compound, case, method, remark, result
isolated slab with 6 metal-atom layers built from bulk ferroelectric Pca21 HfO₂ in the (001) orientation, "polarization along c, per 26 Å² cell: 3 H₂O on each side, 1 H⁺ removed from the positive side and added to the negative side", one-shot HSE06 on r²SCAN+rVV10 orbitals and geometries, this method missed its lab check; some molecules are loosely bound and turn easily; sensitive to the arrangement of H; the k-mesh can miss a band edge, "IP (bulk VBM, P⁺ surface) 7.15 eV; ionization energy from the bulk VBM at the negative polar surface 6.03 eV"
"m-ZrO₂ (011) slab in vacuum (P21/c, 8 cation layers)", each surface carrying 4 added H₂O per 38 Å², one-shot HSE06 on r²SCAN+rVV10 orbitals and geometries, not checked against measurements; some molecules are loosely bound and turn easily; sensitive to the arrangement of H; the k-mesh can miss a band edge, ionisation potential averaged over the two faces 6.11 eV; χ (mean of both faces) 0.69 eV; computed bandgap energy (counting any surface states) 5.42 eV